First-principles data

| Crystal | System | Functional | Remark | Result |
|---|---|---|---|---|
| a-InGaZnO (In:Ga:Zn = 1:3:2) | interstitial H (charge 0; as H on metal; nearest metals Zn at 1.7 Å, Ga at 2.8 Å, Ga at 2.8 Å, Zn at 3.0 Å and Zn at 3.1 Å) | LAK on r2SCAN geometries | not checked against measurements; a learned potential made the glass; the structure isn't a minimum in HSE06; this form is never the stable one in HSE06 | standard deviation of the whole ESR pattern from In, Ga and H hyperfine splittings 18.6 mT; standard deviation of the whole ESR pattern from In, Ga and H hyperfine splittings (without the nucleus that adds most) 2.7 mT; participation ratio of the spin (as a share of a cell of about 170 atoms) 0.029 |
| amorphous In-Ga-Zn oxide (In:Ga:Zn = 5:1:6) | interstitial H (charge 0; as H on metal; nearest metals Zn at 1.7 Å, In at 2.5 Å, Zn at 3.1 Å, In at 3.1 Å and In at 3.3 Å) | HSE06 on r2SCAN geometries | not checked against measurements; a learned potential made the glass; the structure isn't a minimum in HSE06; this form is never the stable one in HSE06 | standard deviation of the whole ESR pattern from In, Ga and H hyperfine splittings 20.1 mT; standard deviation of the whole ESR pattern from In, Ga and H hyperfine splittings (without the nucleus that adds most) 12.6 mT; participation ratio of the spin (as a share of a cell of about 160 atoms) 0.028 |
| Ga-Zn-O in the amorphous phase (Ga:Zn at. ratio 2:1) | O vacancy (charge +1; the missing O was bonded to 3 Ga; nearest metals Ga at 1.7 Å, Ga at 2.4 Å, Zn at 3.3 Å, Zn at 3.4 Å and Ga at 3.5 Å) | r²SCAN | not checked against measurements; a learned potential made the glass; this form is never the stable one in HSE06 | standard deviation of the whole ESR pattern from In, Ga and H hyperfine splittings 128.3 mT; standard deviation of the whole ESR pattern from In, Ga and H hyperfine splittings (without the nucleus that adds most) 4.3 mT; participation ratio of the spin (as a share of a cell of about 170 atoms) 0.025 |
| glassy InGaZnO$_{4}$ | O vacancy holding one H (charge 0; as H on metal; the missing O was bonded to 2 Ga and 1 Zn; nearest metals Ga at 1.9 Å, Zn at 2.5 Å, Ga at 2.9 Å, Ga at 3.0 Å and In at 3.6 Å) | HSE06 on r2SCAN geometries | not checked against measurements; a learned potential made the glass; this form is never the stable one in HSE06 | standard deviation of the whole ESR pattern from In, Ga and H hyperfine splittings 88.3 mT; standard deviation of the whole ESR pattern from In, Ga and H hyperfine splittings (without the nucleus that adds most) 4.9 mT; participation ratio of the spin (as a share of a cell of about 170 atoms) 0.031 |
| a-InGaZnO (In:Ga:Zn = 10:1:1) | O vacancy (charge +1; the missing O was bonded to 3 In; nearest metals In at 1.7 Å, In at 2.1 Å, In at 2.7 Å, In at 3.0 Å and In at 3.5 Å) | r²SCAN | not checked against measurements; a learned potential made the glass; the structure isn't a minimum in HSE06; this form is never the stable one in HSE06 | standard deviation of the whole ESR pattern from In, Ga and H hyperfine splittings 299.4 mT; standard deviation of the whole ESR pattern from In, Ga and H hyperfine splittings (without the nucleus that adds most) 35.0 mT; participation ratio of the spin (as a share of a cell of about 180 atoms) 0.049 |
| a-InGaZnO (In:Ga:Zn = 2:3:1) | O vacancy (charge +1; the missing O was bonded to 1 In, 1 Ga and 2 Zn; nearest metals Zn at 1.9 Å, Zn at 1.9 Å, Ga at 2.0 Å, In at 2.4 Å and In at 3.3 Å) | HSE06 on r2SCAN geometries | not checked against measurements; a learned potential made the glass; the structure isn't a minimum in HSE06; this form is never the stable one in HSE06 | standard deviation of the whole ESR pattern from In, Ga and H hyperfine splittings 9.3 mT; standard deviation of the whole ESR pattern from In, Ga and H hyperfine splittings (without the nucleus that adds most) 7.5 mT; participation ratio of the spin (as a share of a cell of about 170 atoms) 0.046 |
| amorphous In-Zn oxide (In:Zn = 1:2) | interstitial H (charge 0; as H on metal; nearest metals Zn at 1.7 Å, In at 2.4 Å, Zn at 2.8 Å, In at 2.9 Å and Zn at 3.1 Å) | LAK on r2SCAN geometries | not checked against measurements; a learned potential made the glass; the structure isn't a minimum in HSE06; this form is never the stable one in HSE06 | standard deviation of the whole ESR pattern from In, Ga and H hyperfine splittings 18.0 mT; standard deviation of the whole ESR pattern from In, Ga and H hyperfine splittings (without the nucleus that adds most) 12.9 mT; participation ratio of the spin (as a share of a cell of about 160 atoms) 0.049 |
| a-InGaZnO (In:Ga:Zn = 1:4:1) | O vacancy (charge +1; the missing O was bonded to 3 Ga; nearest metals Ga at 1.6 Å, Ga at 1.8 Å, Ga at 2.4 Å, Ga at 3.6 Å and Ga at 3.7 Å) | HSE06 on r2SCAN geometries | not checked against measurements; a learned potential made the glass; this form is never the stable one in HSE06 | standard deviation of the whole ESR pattern from In, Ga and H hyperfine splittings 62.8 mT; standard deviation of the whole ESR pattern from In, Ga and H hyperfine splittings (without the nucleus that adds most) 32.0 mT; participation ratio of the spin (as a share of a cell of about 170 atoms) 0.038 |
| a-InGaZnO (In:Ga:Zn = 1:3:6) | O vacancy (charge +1; the missing O was bonded to 2 Ga and 1 Zn; nearest metals Ga at 1.7 Å, Ga at 1.7 Å, Zn at 2.0 Å, Zn at 3.1 Å and Zn at 3.5 Å) | LAK on r2SCAN geometries | not checked against measurements; a learned potential made the glass; this form is never the stable one in HSE06 | standard deviation of the whole ESR pattern from In, Ga and H hyperfine splittings 111.6 mT; standard deviation of the whole ESR pattern from In, Ga and H hyperfine splittings (without the nucleus that adds most) 13.1 mT; participation ratio of the spin (as a share of a cell of about 150 atoms) 0.033 |
| In-Ga-O in the amorphous phase (In:Ga at. ratio 1:5) | O vacancy (charge +1; the missing O was bonded to 3 Ga; nearest metals Ga at 1.7 Å, Ga at 1.8 Å, Ga at 2.3 Å, Ga at 2.7 Å and Ga at 3.4 Å) | LAK on r2SCAN geometries | not checked against measurements; a learned potential made the glass; the structure isn't a minimum in HSE06; this form is never the stable one in HSE06 | standard deviation of the whole ESR pattern from In, Ga and H hyperfine splittings 63.3 mT; standard deviation of the whole ESR pattern from In, Ga and H hyperfine splittings (without the nucleus that adds most) 28.9 mT; participation ratio of the spin (as a share of a cell of about 180 atoms) 0.046 |
| Ga-Zn-O in the amorphous phase (Ga:Zn at. ratio 5:1) | O vacancy holding one H (charge 0; as H on metal; the missing O was bonded to 2 Ga and 1 Zn; nearest metals Ga at 1.9 Å, Ga at 2.0 Å, Zn at 2.3 Å, Ga at 3.2 Å and Ga at 3.3 Å) | LAK on r2SCAN geometries | not checked against measurements; a learned potential made the glass; it may ionize in a larger cell; this form is never the stable one in HSE06 | standard deviation of the whole ESR pattern from In, Ga and H hyperfine splittings 201.2 mT; standard deviation of the whole ESR pattern from In, Ga and H hyperfine splittings (without the nucleus that adds most) 2.8 mT; participation ratio of the spin (as a share of a cell of about 170 atoms) 0.018 |
| In-Ga-O in the amorphous phase (In:Ga at. ratio 3:1) | O vacancy holding one H (charge 0; as H on metal; the missing O was bonded to 2 In and 1 Ga; nearest metals In at 2.0 Å, In at 2.1 Å, In at 3.4 Å, In at 3.5 Å and In at 3.7 Å) | HSE06 on r2SCAN geometries | not checked against measurements; a learned potential made the glass; this form is never the stable one in HSE06 | standard deviation of the whole ESR pattern from In, Ga and H hyperfine splittings 316.3 mT; standard deviation of the whole ESR pattern from In, Ga and H hyperfine splittings (without the nucleus that adds most) 153.3 mT; participation ratio of the spin (as a share of a cell of about 180 atoms) 0.037 |
| Ga-Zn-O in the amorphous phase (Ga:Zn at. ratio 1:1) | O vacancy (charge +1; the missing O was bonded to 2 Ga and 1 Zn; nearest metals Zn at 1.9 Å, Ga at 2.1 Å, Ga at 2.3 Å, Ga at 3.2 Å and Zn at 3.2 Å) | r²SCAN | not checked against measurements; a learned potential made the glass; it may ionize in a larger cell; this form is never the stable one in HSE06 | standard deviation of the whole ESR pattern from In, Ga and H hyperfine splittings 7.3 mT; standard deviation of the whole ESR pattern from In, Ga and H hyperfine splittings (without the nucleus that adds most) 6.3 mT; participation ratio of the spin (as a share of a cell of about 160 atoms) 0.062 |
| glassy Ga$_{2}$O$_{3}$ | O vacancy holding one H (charge 0; with one electron trapped on metals) | r²SCAN | not checked against measurements; a learned potential made the glass; such forms are almost never the stable ones; some sites may ionize in a larger cell | standard deviation of the whole ESR pattern from In, Ga and H hyperfine splittings (mean over 23 sites) 109.4 mT; standard deviation of the whole ESR pattern from In, Ga and H hyperfine splittings (lowest of 23 sites) 40.1 mT; standard deviation of the whole ESR pattern from In, Ga and H hyperfine splittings (highest of 23 sites) 181.7 mT; scatter (1σ) of the standard deviation of the whole ESR pattern from In, Ga and H hyperfine splittings (over 23 sites) 40.1 mT |
| In-Zn-O in the amorphous phase (In:Zn at. ratio 1:5) | interstitial H (charge 0; as H on metal; nearest metals Zn at 1.7 Å, Zn at 1.7 Å, Zn at 2.4 Å, Zn at 2.7 Å and Zn at 2.8 Å) | LAK on r2SCAN geometries | not checked against measurements; a learned potential made the glass; this form is never the stable one in HSE06 | standard deviation of the whole ESR pattern from In, Ga and H hyperfine splittings 9.4 mT; standard deviation of the whole ESR pattern from In, Ga and H hyperfine splittings (without the nucleus that adds most) 1.3 mT; participation ratio of the spin (as a share of a cell of about 150 atoms) 0.075 |
| In-Ga-O in the amorphous phase (In:Ga at. ratio 1:1) | O vacancy holding one H (charge 0; as H on metal; the missing O was bonded to 1 In and 2 Ga; nearest metals In at 1.6 Å, Ga at 2.0 Å, Ga at 2.7 Å, Ga at 3.5 Å and In at 3.7 Å) | LAK on r2SCAN geometries | not checked against measurements; a learned potential made the glass; this form is never the stable one in HSE06 | standard deviation of the whole ESR pattern from In, Ga and H hyperfine splittings 521.9 mT; standard deviation of the whole ESR pattern from In, Ga and H hyperfine splittings (without the nucleus that adds most) 8.2 mT; participation ratio of the spin (as a share of a cell of about 180 atoms) 0.029 |
| Ga-Zn-O in the amorphous phase (Ga:Zn at. ratio 1:2) | O vacancy holding one H (charge 0; as H on metal; the missing O was bonded to 2 Ga and 1 Zn; nearest metals Zn at 1.6 Å, Ga at 1.8 Å, Zn at 3.0 Å, Ga at 3.0 Å and Zn at 3.4 Å) | r²SCAN | not checked against measurements; a learned potential made the glass; this form is never the stable one in HSE06 | standard deviation of the whole ESR pattern from In, Ga and H hyperfine splittings 42.1 mT; standard deviation of the whole ESR pattern from In, Ga and H hyperfine splittings (without the nucleus that adds most) 1.0 mT; participation ratio of the spin (as a share of a cell of about 160 atoms) 0.051 |
| a-InGaZnO (In:Ga:Zn = 1:1:2) | O vacancy holding one H (charge 0; with one electron trapped on metals) | LAK on r2SCAN geometries | not checked against measurements; a learned potential made the glass; such forms are almost never the stable ones; most sites may ionize in a larger cell | standard deviation of the whole ESR pattern from In, Ga and H hyperfine splittings (mean over 12 sites) 328.7 mT; standard deviation of the whole ESR pattern from In, Ga and H hyperfine splittings (lowest of 12 sites) 16.0 mT; standard deviation of the whole ESR pattern from In, Ga and H hyperfine splittings (highest of 12 sites) 640.2 mT; scatter (1σ) of the standard deviation of the whole ESR pattern from In, Ga and H hyperfine splittings (over 12 sites) 218.6 mT |
| In-Zn-O in the amorphous phase (In:Zn at. ratio 2:1) | O vacancy holding one H (charge 0; as H on metal; the missing O was bonded to 3 In; nearest metals In at 2.0 Å, In at 2.0 Å, In at 2.7 Å, In at 3.4 Å and In at 3.5 Å) | HSE06 on r2SCAN geometries | not checked against measurements; a learned potential made the glass; it may ionize in a larger cell; this form is never the stable one in HSE06 | standard deviation of the whole ESR pattern from In, Ga and H hyperfine splittings 278.6 mT; standard deviation of the whole ESR pattern from In, Ga and H hyperfine splittings (without the nucleus that adds most) 77.8 mT; participation ratio of the spin (as a share of a cell of about 170 atoms) 0.046 |
| a-InGaZnO (In:Ga:Zn = 3:1:2) | interstitial H (charge 0; as H on metal; nearest metals Zn at 1.9 Å, In at 2.0 Å, Ga at 2.6 Å, In at 2.9 Å and Zn at 3.0 Å) | r²SCAN | not checked against measurements; a learned potential made the glass; the structure isn't a minimum in HSE06; this form is never the stable one in HSE06 | standard deviation of the whole ESR pattern from In, Ga and H hyperfine splittings 28.2 mT; standard deviation of the whole ESR pattern from In, Ga and H hyperfine splittings (without the nucleus that adds most) 13.9 mT; participation ratio of the spin (as a share of a cell of about 170 atoms) 0.064 |
| amorphous In-Zn oxide (In:Zn = 5:1) | O vacancy (charge +1; the missing O was bonded to 3 In and 1 Zn; nearest metals In at 1.7 Å, Zn at 2.4 Å, In at 2.7 Å, In at 2.9 Å and In at 2.9 Å) | r²SCAN | not checked against measurements; a learned potential made the glass; it may ionize in a larger cell; this form is never the stable one in HSE06 | standard deviation of the whole ESR pattern from In, Ga and H hyperfine splittings 401.7 mT; standard deviation of the whole ESR pattern from In, Ga and H hyperfine splittings (without the nucleus that adds most) 54.1 mT; participation ratio of the spin (as a share of a cell of about 170 atoms) 0.067 |
| amorphous In-Ga-Zn oxide (In:Ga:Zn = 2:1:3) | O vacancy holding one H (charge 0; as H on metal; the missing O was bonded to 1 In and 3 Zn; nearest metals Zn at 1.9 Å, Zn at 2.2 Å, In at 2.2 Å, Zn at 2.4 Å and Zn at 3.2 Å) | HSE06 on r2SCAN geometries | not checked against measurements; a learned potential made the glass; it may ionize in a larger cell; this form is never the stable one in HSE06 | standard deviation of the whole ESR pattern from In, Ga and H hyperfine splittings 67.3 mT; standard deviation of the whole ESR pattern from In, Ga and H hyperfine splittings (without the nucleus that adds most) 18.7 mT; participation ratio of the spin (as a share of a cell of about 160 atoms) 0.046 |
| In-Ga-O in the amorphous phase (In:Ga at. ratio 2:1) | O vacancy (charge +1; the missing O was bonded to 1 In and 2 Ga; nearest metals Ga at 1.8 Å, Ga at 2.1 Å, In at 2.3 Å, In at 3.1 Å and In at 3.5 Å) | r²SCAN | not checked against measurements; a learned potential made the glass; it may ionize in a larger cell; this form is never the stable one in HSE06 | standard deviation of the whole ESR pattern from In, Ga and H hyperfine splittings 109.8 mT; standard deviation of the whole ESR pattern from In, Ga and H hyperfine splittings (without the nucleus that adds most) 62.2 mT; participation ratio of the spin (as a share of a cell of about 180 atoms) 0.048 |
| a-InGaZnO (In:Ga:Zn = 1:1:4) | interstitial H (charge 0; as H on metal; nearest metals Zn at 1.7 Å, Zn at 1.8 Å, Ga at 3.1 Å, Ga at 3.2 Å and Zn at 3.7 Å) | HSE06 on r2SCAN geometries | not checked against measurements; a learned potential made the glass; the structure isn't a minimum in HSE06; this form is never the stable one in HSE06 | standard deviation of the whole ESR pattern from In, Ga and H hyperfine splittings 13.5 mT; standard deviation of the whole ESR pattern from In, Ga and H hyperfine splittings (without the nucleus that adds most) 2.6 mT; participation ratio of the spin (as a share of a cell of about 160 atoms) 0.038 |
| a-InGaZnO (In:Ga:Zn = 2:1:2) | O vacancy (charge +1) | HSE06 on r2SCAN geometries | not checked against measurements; a learned potential made the glass; such forms are almost never the stable ones; some sites may ionize in a larger cell; some sites aren't minima in HSE06 | standard deviation of the whole ESR pattern from In, Ga and H hyperfine splittings (mean over 24 sites) 150.2 mT; standard deviation of the whole ESR pattern from In, Ga and H hyperfine splittings (lowest of 24 sites) 24.5 mT; standard deviation of the whole ESR pattern from In, Ga and H hyperfine splittings (highest of 24 sites) 529.7 mT; scatter (1σ) of the standard deviation of the whole ESR pattern from In, Ga and H hyperfine splittings (over 24 sites) 150.4 mT |
| In-Zn-O in the amorphous phase (In:Zn at. ratio 1:1) | interstitial H (charge 0; with a neutral H atom or a hole on O) | r²SCAN | not checked against measurements; a learned potential made the glass; such forms are almost never the stable ones; most sites ionize in HSE06 | standard deviation of the whole ESR pattern from In, Ga and H hyperfine splittings (mean over 10 sites) 17.2 mT; standard deviation of the whole ESR pattern from In, Ga and H hyperfine splittings (lowest of 10 sites) 12.9 mT; standard deviation of the whole ESR pattern from In, Ga and H hyperfine splittings (highest of 10 sites) 25.8 mT; scatter (1σ) of the standard deviation of the whole ESR pattern from In, Ga and H hyperfine splittings (over 10 sites) 4.2 mT |
| a-InGaZnO (In:Ga:Zn = 3:2:1) | O vacancy (charge +1; the missing O was bonded to 2 In and 1 Ga; nearest metals In at 1.8 Å, In at 2.1 Å, Ga at 2.3 Å, In at 3.0 Å and Ga at 3.4 Å) | HSE06 on r2SCAN geometries | not checked against measurements; a learned potential made the glass; it may ionize in a larger cell; this form is never the stable one in HSE06 | standard deviation of the whole ESR pattern from In, Ga and H hyperfine splittings 483.5 mT; standard deviation of the whole ESR pattern from In, Ga and H hyperfine splittings (without the nucleus that adds most) 29.1 mT; participation ratio of the spin (as a share of a cell of about 170 atoms) 0.030 |
| a-InGaZnO (In:Ga:Zn = 4:2:3) | O vacancy holding one H (charge 0; as H on metal; the missing O was bonded to 1 In, 1 Ga and 2 Zn; nearest metals In at 1.7 Å, In at 2.2 Å, In at 2.3 Å, Zn at 2.9 Å and Ga at 3.4 Å) | r²SCAN | not checked against measurements; a learned potential made the glass; this form is never the stable one in HSE06 | standard deviation of the whole ESR pattern from In, Ga and H hyperfine splittings 238.7 mT; standard deviation of the whole ESR pattern from In, Ga and H hyperfine splittings (without the nucleus that adds most) 58.2 mT; participation ratio of the spin (as a share of a cell of about 170 atoms) 0.063 |
| a-InGaZnO (In:Ga:Zn = 1:2:1) | O vacancy (charge +1; the missing O was bonded to 2 In and 1 Ga; nearest metals Ga at 1.9 Å, In at 2.2 Å, In at 2.3 Å, Zn at 2.9 Å and In at 3.7 Å) | r²SCAN | not checked against measurements; a learned potential made the glass; this form is never the stable one in HSE06 | standard deviation of the whole ESR pattern from In, Ga and H hyperfine splittings 86.0 mT; standard deviation of the whole ESR pattern from In, Ga and H hyperfine splittings (without the nucleus that adds most) 56.4 mT; participation ratio of the spin (as a share of a cell of about 170 atoms) 0.049 |